First-principles data

MgGaAlSe₂TeS (P1) by r²SCAN (remark: doubtful: it includes the strain energy of another functional's geometry) -> formation energy -0.98 eV per atom
CsBe₄As₂P (C2/m) by SevenNet-0 (machine-learned potential) -> volume 18.2 Å³ per atom
BaBi₂PdO₅ (P4/mbm) by HSE -> volume 15.0 Å³ per atom
SrPdCoAl₅ (Imm2) by PET-OMat-S (machine-learned potential) -> bulk modulus 70 GPa
Y3NiZn2Al3 (P-62m) by HSE (remark: doubtful: it includes the strain energy of another functional's geometry) -> formation energy -0.60 eV per atom
La2Fe2CSi2 (C2/m) by GGA-PBEsol -> volume 17.1 Å³ per atom
Zn2GeSnAs4 (I-42m) by MACE-MPA-0 (machine-learned potential) -> bulk modulus 60 GPa
Hf₄MnPd₃ (P4/mmm) by GGA-PBEsol -> bulk modulus 169 GPa
YIn₂AlP₄ (I4/mmm) by r²SCAN -> density 4.772 g/cm³, mean distance to the nearest neighbour 2.596 Å, lattice constant a 5.527 Å, lattice constant c 10.70 Å, mean distance from the P site to its first shell of neighbours 2.691 Å
La2C2P4ClF (Pm) by HSE -> mean distance from the P site to its first shell of neighbours 1.632 Å
ScSe₄ (P4/mcc) by GGA-PBEsol -> volume 23.0 Å³ per atom
RbAg₂AuS₂ (C2/m), C2/m ordered phase, 33% dissimilar pairs by r²SCAN -> mean electron effective mass 0.40 electron masses
C₁₂H₁₈Cd₂Cl₄N₆Se₂ (P-1) by HSE06+D3(BJ) (remark: without LO-TO splitting) -> highest zone-center phonon frequency 3516 cm⁻¹
Ba2LaTaO6 (P21/c), +6.75% shear strain between [001] and [010] by r²SCAN -> energy relative to the unstrained cell 9.006 meV/atom, shear stress 3.027 GPa
SrNiRuSn2 (P4/nmm) by PET-OMat-S (machine-learned potential) -> formation energy -0.26 eV per atom
Li₂CuPS₄ (Pc) by r²SCAN -> volume 18.6 Å³ per atom
Ca₃Cu₂Cd₂P₄ (P-3m1) by GW (G0W0 from r2SCAN) -> calculated band gap 0.99 eV
Ca2TiO4 (I4/mmm) by DFT-LDA (remark: doubtful: it includes the strain energy of another functional's geometry) -> formation energy -3.42 eV per atom
NbRu5PtAl5 (I-4m2) by r2SCAN+rVV10 -> density of states within about 0.4 eV of the Fermi level 0.374 states/eV per atom
Ti₅Cu₆Al (Immm), biaxial ε_∥ = -0.8%, (010) plane by GGA-PBEsol -> density of states within about 0.4 eV of the Fermi level 0.940 states/eV per atom, spin polarisation near the Fermi level 6.36 %, largest spin moment on one atom 0.730 μB, energy relative to the unstrained cell 0.681 meV/atom, mean in-plane stress, positive in tension -0.835 GPa
SiGe (P-6m2), -0.75% biaxial strain in the (10-10) plane by HSE -> calculated band gap 1.04 eV [observed: Si0.5Ge0.5 (alloy, amorphous): optical gap = 1.43 eV (film, hydrogenated a-Si,Ge:H, about 50 at.% Ge, magnetron sputtered, Tauc plot)]
Zn₅S₃Se₂ (R3m) by r²SCAN -> volume 20.8 Å³ per atom
Sc2FeAl4Ga2 (I4/mmm) by HSE -> calculated band gap 0.00 eV
AuTaCl₆ (R-3) by GGA-PBEsol -> formation energy -0.99 eV per atom